compound	symmetry	functional	polycrystalline shear wave velocity [km s⁻¹]	Debye characteristic temperature from elastic data [K]
La2Sb4O8BrCl	I4/mmm, No. 139	SevenNet-0+D3(BJ) (machine-learned potential)	2.099	273.5
Ta3TiCu3	P-6m2, No. 187	r²SCAN	2.625	353.7
YScZr6Cu4	I4mm	r²SCAN	2.518	309.6
Zr2TiNi4Si4	Imm2, No. 44	PET-OMat-S (machine-learned potential)	3.978	547.0
Sn2Ge6Se3STe4	Pm, No. 6	PET-OMat-S (machine-learned potential)	1.774	195.5
La2AlGaO6	P21/c, No. 14	MACE-MPA-0 (machine-learned potential)	3.686	538.7
Ti5ReMo2	Pmm2, No. 25	r²SCAN	2.506	332.2
Ca2Ni6Cu3Ag	Imm2, No. 44	PET-OMat-S (machine-learned potential)	2.813	381.6
RuCo2Rh6	Immm, No. 71	MACE-MPA-0 (machine-learned potential)	3.472	482.2
YScNb3C4	Cm, No. 8	PET-OMAD-S (machine-learned potential)	4.159	579.6
La4AlIn3O4	I4mm, No. 107	MACE-MPA-0 (machine-learned potential)	1.847	215.5
Ni7Li3Cu2	Pmm2, No. 25	MACE-MPA-0 (machine-learned potential)	2.737	404.5